{"compound": "ZrTa3C4", "space_group": "P21/m, No. 11", "system": "neutral C monovacancy (V_C) (next to 3 Ta and 3 Zr), 32-atom cell", "method": "DFT (r2SCAN)", "density of states within about 0.4 eV of the Fermi energy [states/eV per atom]": 0.304}
{"compound": "Ta2V", "space_group": "Fmmm", "system": "(001) surface, 6.6 Å film", "method": "DFT (LDA)", "calculated energy band gap [eV]": 0.00}
{"compound": "Tl3AsSeS2", "space_group": "Cm, No. 8", "method": "GLLB-SC", "direction-averaged hole mass mh (harmonic mean) [m0]": 0.744}
{"compound": "Y2InN3", "space_group": "P4/mmm, No. 123", "method": "DFT-PBEsol", "atomic volume [Å^3/atom]": 13.8}